At the HSEsol, of the electrons alone, at long wavelengths level, AgMgGaSe3 (space group Cm) shows a birefringence of 0.040 and a real part of the refractive index of 2.450.